First-principles data

We ran LDA on MgSi2 [R-3m] and found that its ΔHf is 0.00 eV atom⁻¹. We ran PBEsol on NiCoMn2Y2Ge4 [C222] and found that its ΔHf is -0.59 eV atom⁻¹. When Ni6ZnTi [Cmmm] is calculated with PBEsol, the ΔHf is -0.26 eV atom⁻¹. When Au5Cu [P4/mmm] is calculated with MACE-MPA-0 (machine-learned potential), the ΔHf is -0.02 eV atom⁻¹. When TiSnO4 [I-4m2] is calculated with mBEEF, the ΔHf is -2.55 eV atom⁻¹. We ran HSE06 on ZrRhPdCu [Pmmm] and found that its ΔHf is -0.78 eV atom⁻¹. When AlTi3N2 MAX phase is calculated with HSE06 (remark: doubtful: it includes the strain energy of another functional's geometry), the ΔHf is -1.46 eV atom⁻¹. When HfMnCl6 [R-3] is calculated with r²SCAN, the ΔHf is -1.91 eV atom⁻¹. When AgScSe2 [R-3m] is calculated with rMS-RPBEl, the ΔHf is -1.01 eV atom⁻¹. We ran LDA on CdZn3Mg2Se4Te2 [P1] (remark: doubtful: it includes the strain energy of another functional's geometry) and found that its ΔHf is -0.70 eV atom⁻¹. When Ga3PtBa [I4mm] is calculated with vdW-DF2, the ΔHf is -0.67 eV atom⁻¹. We ran PBEsol on Cu2AgBr4 [I-4] and found that its ΔHf is -0.41 eV atom⁻¹. When AlIn2PdPt2Ti3 [Amm2] is calculated with r²SCAN+rVV10+SOC (remark: doubtful: it includes the strain energy of another functional's geometry), the ΔHf is -0.72 eV atom⁻¹. We ran PBEsol on CdPbPAs [R3m] and found that its ΔHf is 0.11 eV atom⁻¹. When CaPdSi [P4/nmm] is calculated with GAM, the ΔHf is -0.41 eV atom⁻¹. When AgPd2Sb [Fm-3m] is calculated with MACE-MPA-0 (machine-learned potential), the ΔHf is -0.31 eV atom⁻¹. When MgPO3 [R-3] is calculated with LDA (remark: doubtful: it includes the strain energy of another functional's geometry), the ΔHf is -2.25 eV atom⁻¹. When Cd3SnSTe3 [Pm] is calculated with PBEsol, the ΔHf is -0.31 eV atom⁻¹. When CaGa2O4 (monocalcium gallate) [Fd-3m] is calculated with vdW-DF-C09, the ΔHf is -2.40 eV atom⁻¹. When PbFeF6 [Fm-3m] is calculated with PBEsol, the ΔHf is -2.11 eV atom⁻¹. We ran RPA@r²SCAN on V3Au2 [I4/mmm] and found that its ΔHf is -0.09 eV atom⁻¹. When ZrHfCTe [P6_3mc] is calculated with r²SCAN+SOC, the ΔHf is -1.03 eV atom⁻¹. When Al2SiSe [I-42d] is calculated with r²SCAN, the ΔHf is -0.37 eV atom⁻¹. We ran r²SCAN on CsRb2LaI6 [R3] and found that its ΔHf is -1.90 eV atom⁻¹. When Na2RbP [Pmmn] is calculated with HSE06, the ΔHf is -0.32 eV atom⁻¹. When Cu4BaP2 [Cmmm] is calculated with HSE06, the ΔHf is -0.48 eV atom⁻¹. When AlGa2Cu2 [P-3m1] is calculated with LDA, the ΔHf is -0.10 eV atom⁻¹. We ran HSE06 on YZrF6 [Fm-3m] and found that its ΔHf is -3.82 eV atom⁻¹. When Ag2Pt4Mg2B [I4/mmm] is calculated with SCAN (remark: doubtful: it includes the strain energy of another functional's geometry), the ΔHf is -0.58 eV atom⁻¹. When BiCuS2 [R-3m] is calculated with RPA@r²SCAN, the ΔHf is -0.33 eV atom⁻¹. Experimentally, BiCuS2 (Pnma) has a formation enthalpy of -138.2 kJ/mol (298 K, EMF). We ran HSE06 on HgHf2Ti [P4/mmm] and found that its ΔHf is -0.08 eV atom⁻¹. We ran r²SCAN on ZnLiKS2 [I-4m2] and found that its ΔHf is -1.33 eV atom⁻¹.